A (110) slab of InAgCa2 in Pmma, no. 51 (9.1-Å-thick slab) was studied in DFT (r2SCAN), where its work function φ equals 3.12 eV.
Substitutional Pb on the Sn site (site 3 of 4) in Sn6AuNi in C2/m, no. 12 (site fraction 1/24) was studied in DFT (PBEsol) (remark: doubtful), where its density of states within about 0.4 eV of the Fermi energy equals 0.462 states/eV per atom.
Within DFT (PBEsol), TiVCrMn in P4mm (remark: without LO-TO splitting) is found to have a maximum zone-center phonon frequency (no LO-TO splitting) of 341 cm-1.
Substitutional W on the Zn site in orthorhombic zinc germanium nitride in Pna21, no. 33 (site fraction 1/8) was studied in DFT (r2SCAN) (remark: doubtful: the moment doesn't fit the electron count, so bands are partly filled on this k-mesh), where its net spin magnetization integrated over the cell equals 1.769 μB and its largest local magnetic moment (spin contribution) equals 1.008 μB.
Within DFT (r2SCAN), a (010) slab of Sc5YS6 in C2/m, no. 12 (16.5-Å-thick slab) is found to have a calculated band gap E_g of 0.00 eV.
Within AM05, B2 NiAl in Pm-3m is found to have a density of states within about 0.4 eV of the Fermi energy of 0.444 states/eV per atom.
Within DFT (PBEsol), Cr3Si-type V3As is found to have a calculated energy gap between occupied and unoccupied states of 0.000 eV.
Mg3Ge2 in P43212, no. 96 was studied in r²SCAN+SOC (remark: doubtful: it includes the strain energy of another functional's geometry), where its heat of formation equals -0.13 eV/atom.
Within DFT (r2SCAN), a two-dimensional crystal of Ge2PtS2Te2 in C2/m, no. 12 (thickness of 2 layers) is found to have an electron affinity (EA) of 5.00 eV.
Within DFT (r2SCAN), substitutional Te on the P site (next to 2 Al and 2 B) in Al3GaB2P6 in C2, no. 5 (site fraction 1/18) (remark: doubtful) is found to have a substitutional energy of 1.71 eV.
Within hybrid DFT (HSE06), a (100)-cut slab of PdNb (about 9 Å thick, orientation given in the ordered crystal's axes, with vanadium in place of the outermost niobium) is found to have a magnetic moment of 0.44 μB per atom.
Within rev-vdW-DF2, a (110) slab of InZnLa2 in P4/mmm, no. 123 (5.3-Å-thick slab) (remark: doubtful: it includes the strain energy of another functional's geometry) is found to have a specific surface energy of 0.93 J/m2.